Calculated properties

At the SevenNet-l3i5 (machine-learned potential) level, Fe2PtNi (space group P4/mmm) shows an E_form of -0.18 eV per atom.

At the PBEsol level, Mn6CuAl (space group P4/mmm) (remark: doubtful) shows an E_form of 0.08 eV per atom.

According to r2SCAN, CoVSi2 (space group P21) (remark: doubtful: it includes the strain energy of another functional's geometry) has an E_form of -0.38 eV per atom.

According to PBEsol, a two-dimensional structure of HfSe2 has an E_form of -1.32 eV per atom.

At the MACE-MPA-0 (machine-learned potential) level, VNb2CN2 (space group I4mm) shows an E_form of -0.78 eV per atom.

At the revPBE level, Ni3As (space group P63/mmc) (remark: doubtful: it includes the strain energy of another functional's geometry) shows an E_form of -0.08 eV per atom.

At the MACE-MPA-0 (machine-learned potential) level, Ba3Sc2O6 (space group I4/mmm) shows an E_form of -3.17 eV per atom.

According to PBEsol, Cu2GaAlO4 (space group P-3m1) has an E_form of -1.74 eV per atom.

At the MS2 level, InB5P2Sb4 (space group P3m1) (remark: doubtful: it includes the strain energy of another functional's geometry) shows an E_form of 0.25 eV per atom.

According to PBE+D3(BJ), NbMoW2S4Se4 (space group P-6m2) has an E_form of -0.81 eV per atom.

According to PBE+D3(BJ), Al2SbPO8 (space group P222) has an E_form of -1.94 eV per atom.

In the lab, SrHfO3 (monoclinic) shows a formation enthalpy of -1827 kJ/mol. According to WC, tetragonal SrHfO3 (space group I4/mcm) (remark: doubtful: it includes the strain energy of another functional's geometry) has an E_form of -3.43 eV per atom.

According to PBEsol, AgIn (space group Imma) has an E_form of 0.01 eV per atom.

According to rev-vdW-DF2, Ga4As3Bi (space group P-4m2) (remark: doubtful: it includes the strain energy of another functional's geometry) has an E_form of -0.18 eV per atom.

According to SevenNet-l3i5 (machine-learned potential), PtCuAl4 (space group P4/mmm) has an E_form of -0.41 eV per atom.

According to MACE-MPA-0 (machine-learned potential), BaSrTi2O6 (space group P4mm) has an E_form of -3.26 eV per atom.

At the PBE level, Sc2PbZrO6 (space group Pmn21) shows an E_form of -2.96 eV per atom.

At the PBEsol level, InAlPSb (space group R3m) shows an E_form of -0.19 eV per atom.

At the rSCAN level, InCuO (space group Cmme) (remark: doubtful: it includes the strain energy of another functional's geometry) shows an E_form of -0.55 eV per atom.

Experiment gives NbN (phase not stated) a formation enthalpy of -59 kcal/mol, or -1.28 eV/atom (298 K). At the PET-OMat-S (machine-learned potential) level, zinc blende NbN shows an E_form of -0.71 eV per atom.

According to PBE, Na2MnCl4 (space group Pbam) (ferromagnetic configuration) has an E_form of -1.52 eV per atom.

According to WC, In2Ga2As3Sb (space group R3m) has an E_form of -0.17 eV per atom.

At the vdW-DF2 level, Sc2InAlO6 (space group P-6m2) (remark: doubtful: it includes the strain energy of another functional's geometry) shows an E_form of -3.08 eV per atom.

According to PBE, ErCo9Si2 (space group I41/amd) has an E_form of -0.32 eV per atom.